Calculated properties

| formula | space group | case | method | result | expt. |
|---|---|---|---|---|---|
| orthorhombic WMoGe2Si2 | Amm2 | (010) surface plane, 4.6 Å thick | MACE-MPA-0 (machine-learned potential) | specific surface energy 1.53 J m⁻² | - |
| chalcopyrite CuInS2 | I-42d | (110) surface plane, 3.9 Å thick | GGA-PBE | calculated band gap 1.36 eV | bulk CuInS2 (chalcopyrite, I-42d): band gap = 1.5 eV |